Within r2SCAN+rVV10, Ba2CuP2 (space group C2/m) is found to have a density of states at the Fermi energy of 0.024 per eV per atom.

SrCaPd$_{2}$Zn (space group Imm2) was studied in r2SCAN, where its density of states at the Fermi energy equals 0.43 per eV per atom.

Mg$_{3}$Cu$_{4}$Zn$_{2}$ (space group C2/m) was studied in r2SCAN, where its density of states at the Fermi energy equals 0.36 per eV per atom.

Hf3NiPdAuAl3 (space group P-6) was studied in r2SCAN, where its density of states at the Fermi energy equals 0.29 per eV per atom.

YbRu$_{2}$Ge$_{2}$ (space group I4/mmm) was studied in r2SCAN, where its density of states at the Fermi energy equals 1.13 per eV per atom.

Zr$_{3}$Pt$_{12}$Ga (space group P4/mmm) was studied in r2SCAN, where its density of states at the Fermi energy equals 0.29 per eV per atom.

Within r2SCAN+rVV10, ZrSbSe$_{4}$ (space group C2/m) is found to have a density of states at the Fermi energy of 0.35 per eV per atom.

Cs$_{2}$NaCaF$_{6}$ (space group Fm-3m) was studied in r2SCAN, where its density of states at the Fermi energy equals 1.39 per eV per atom.

Mn$_{2}$RuGe (space group F-43m) was studied in r2SCAN, where its density of states at the Fermi energy equals 0.64 per eV per atom.

Within r2SCAN, CaMoRuP$_{2}$ (space group I-4m2) is found to have a density of states at the Fermi energy of 0.50 per eV per atom.

V$_{3}$FeRh$_{2}$ (space group Cmmm) was studied in r2SCAN, where its density of states at the Fermi energy equals 0.95 per eV per atom.

Within r2SCAN, CoPd$_{6}$Au (space group P4/mmm) is found to have a density of states at the Fermi energy of 0.99 per eV per atom.

Within r2SCAN, Hf$_{4}$NiCu (space group P4/mmm) is found to have a density of states at the Fermi energy of 0.62 per eV per atom.

η-Hf$_{3}$N$_{2}$ was studied in r2SCAN, where its density of states at the Fermi energy equals 0.25 per eV per atom.

Within r2SCAN, TiCrRhAl (space group F-43m) is found to have a density of states at the Fermi energy of 0.79 per eV per atom.

Within r2SCAN, Mg$_{3}$Rh$_{2}$Zn$_{4}$ (space group C2/m) is found to have a density of states at the Fermi energy of 0.33 per eV per atom.

Within r2SCAN, Cu$_{5}$Zn$_{7}$Ga (space group Imm2) is found to have a density of states at the Fermi energy of 0.18 per eV per atom.

NdAuGe (space group P6$_{3}$mc) was studied in r2SCAN, where its density of states at the Fermi energy equals 0.26 per eV per atom.

Within r2SCAN, MoNi$_{2}$Pd (space group Pmmm) is found to have a density of states at the Fermi energy of 0.84 per eV per atom.

Within r2SCAN, Ca2Y (space group P-3m1) is found to have a density of states at the Fermi energy of 1.30 per eV per atom.

Within r2SCAN, Fe$_{3}$N$_{2}$ (space group Pbcm) is found to have a density of states at the Fermi energy of 0.27 per eV per atom.

Ca$_{3}$Pt (space group Pnma) was studied in r2SCAN, where its density of states at the Fermi energy equals 0.56 per eV per atom.

Within r2SCAN, Au$_{4}$GaSnSb$_{2}$ (space group I4/mmm) is found to have a density of states at the Fermi energy of 0.40 per eV per atom.

Sc2TiB6 (space group P6/mmm) was studied in r2SCAN, where its density of states at the Fermi energy equals 0.27 per eV per atom.